First-principles data

* an O vacancy with added F near the interface of orthorhombic Hf0.5Zr0.5O2(100) on amorphous SiO2, 0.7 Å into the orthorhombic Hf0.5Zr0.5O2 from interface 1: TASK (remark: one site in one model; the same calculation in HSE06 missed its lab check) ε(+1/0) above the valence band of orthorhombic-phase Hf0.5Zr0.5O2 5.09 eV, ε(0/-1) above the valence band of orthorhombic-phase Hf0.5Zr0.5O2 5.13 eV